Computed values

bare (110)-oriented tungsten surface, surface W atom (bonded to H and 10 W, and to N and C of the adsorbate; 0.1 Å above the adsorbate-free surface's top heavy atom) beside reacted Mo(NMe2)4 (split into C8H22MoN4 (on W) and 2 × H (on W)), adsorption density 0.88 nm⁻² | r2SCAN on r2SCAN+rVV10 geometries (remark: other products may be lower) | Q$_{Bader}$ of W (ground state): 0.55 e | q$_{Bader}$(W) with the core hole (hole charge included): -0.05 e